First-principles data

[SOGGA] half-Heusler TaCoSn in F-43m, Hf substituting for Ta, 1 in 8 (remark: doubtful: it includes the strain energy of another functional's geometry): substitution energy = -0.22 eV
[r²SCAN] PtMn3Nb2 in R-3m, No. 166, Ni substituting for Pt, substituted fraction x = 1/4: substitution energy = 0.51 eV
[HSE] Mo3Cs2As3 in P-6m2, No. 187, Si substituting for As (site 2 of 2), substituted fraction x = 1/12: substitution energy = 1.32 eV
[PET-OMAD-S (machine-learned potential)] InSbSe2 in R-3m, No. 166, As substituting for Se, substituted fraction x = 1/14: substitution energy = 0.38 eV
[vdW-DF-C09] Ir2TaTi in P4/mmm, No. 123, Mo substituting for Ta, substituted fraction x = 1/8 (remark: doubtful: it includes the strain energy of another functional's geometry): substitution energy = 0.73 eV
[r²SCAN] Al4ZnIr5 in P4/mmm, No. 123, Ga substituting for Al (8-fold site), substituted fraction x = 1/16: substitution energy = 1.24 eV
[GGA-PBEsol] Rh3Mn2Sb in P-3m1, No. 164, vanadium substituting for Mn, substituted fraction x = 1/12: substitution energy = 0.29 eV
[MACE-MPA-0 (machine-learned potential)] Ti2WC2Si in P3m1, No. 156, Zr substituting for Ti (site 3 of 4), substituted fraction x = 1/16: substitution energy = 0.43 eV
[PET-OMat-S (machine-learned potential)] Cu2MgSiS2Se2 in C2, No. 5, As substituting for S, substituted fraction x = 1/8: substitution energy = 1.62 eV
[rVV10] Ge4S2SeTe in Cc, No. 9, Sb substituting for Te, substituted fraction x = 1/4: substitution energy = 0.96 eV
[SevenNet-0 (machine-learned potential)] Ga4PdRh3La2 in C222, No. 21, Ge substituting for Ga (site 1 of 3), substituted fraction x = 1/12: substitution energy = -0.06 eV
[r²SCAN] Hf7C3 in R-3m, No. 166, Y substituting for Hf (site 4 of 4), substituted fraction x = 1/28: substitution energy = 1.03 eV
[r²SCAN+SOC] In3B3P5As in P3m1, No. 156, Al substituting for In (site 2 of 3), substituted fraction x = 1/9: substitution energy = -1.41 eV
[GGA-PBEsol] Al3GaAs4 in P3m1, No. 156, Zn substituting for Al (site 2 of 3), substituted fraction x = 1/12: substitution energy = 1.09 eV
[r²SCAN] L12 Pt3Ti in Pm-3m, No. 221, Pb substituting for Ti, substituted fraction x = 1/8: substitution energy = 3.16 eV
[mBEEF] Sn2ZrHfS8 in C2/m, No. 12, Br substituting for S (next to 1 Hf, 1 Sn and 1 Zr), substituted fraction x = 1/32 (remark: doubtful: it includes the strain energy of another functional's geometry): substitution energy = -0.61 eV
[GGA-PBEsol] IrCuGeS4 in Imma, No. 74, Al substituting for Ge, substituted fraction x = 1/4: substitution energy = -1.27 eV
[r²SCAN] Pt5ZrSb in P4/mmm, No. 123, Ta substituting for Zr, substituted fraction x = 1/4: substitution energy = 1.69 eV
[r²SCAN+SOC] AgCuZnSnTe4 in I-4, Ga substituting for Zn, 1 in 5 (remark: doubtful: it includes the strain energy of another functional's geometry): substitution energy = 0.41 eV
[r²SCAN] ReNaF6 in Fm-3m, No. 225, Mo substituting for Re, substituted fraction x = 1/4 (remark: doubtful: the run may have ended in a false, metastable or unconverged electronic or spin state): substitution energy = -2.17 eV
[GGA-PBEsol] β-Sr2SiO4, Ni substituting for Si, substituted fraction x = 1/4: substitution energy = 8.66 eV
[GGA-PBEsol] W3Ta in P4/mmm, No. 123, Ti substituting for W (next to 8 W), substituted fraction x = 1/24: substitution energy = -0.10 eV
[PET-OMat-S (machine-learned potential)] A15 SnTa3, Cu substituting for Sn, substituted fraction x = 1/8: substitution energy = 1.10 eV
[optB88-vdW] AlZr3C2 MAX phase, Hf substituting for Zr (3-fold site), substituted fraction x = 1/24 (remark: doubtful: it includes the strain energy of another functional's geometry): substitution energy = -0.03 eV
[PET-OMat-S (machine-learned potential)] ZnSiO3 in Ibam, As substituting for Zn, 1 in 8: substitution energy = 3.29 eV
[optB88-vdW] Cd2GeAs4 in Pnma, No. 62, Hg substituting for Cd, substituted fraction x = 1/8 (remark: doubtful: it includes the strain energy of another functional's geometry): substitution energy = 0.55 eV
[r²SCAN] 4H-Ge, Cl substitutional (site 2 of 2), substituted fraction x = 1/72 (remark: doubtful): substitution energy = 1.81 eV
[r²SCAN+rVV10] monoclinic HfO2 in P21/c, Rh substituting for Hf, 1 in 8 (remark: doubtful: it includes the strain energy of another functional's geometry): substitution energy = 10.13 eV
[OFR2] Pd9FeZr2 in P4/mmm, No. 123, vanadium substituting for Zr, substituted fraction x = 1/4 (remark: doubtful: it includes the strain energy of another functional's geometry): substitution energy = 2.39 eV
[r²SCAN] AlGaPdRu in Pmmm, No. 47, Hg substituting for Ga, substituted fraction x = 1/8: substitution energy = 1.86 eV
[GGA-PBEsol] TaNi5 in Cmmm, Ti substituting for Ta, 1 in 6: substitution energy = -0.39 eV
[GGA-PBEsol] In6Zr5Hf in Immm, No. 71, Ta substituting for Zr (site 3 of 3), substituted fraction x = 1/15: substitution energy = 1.18 eV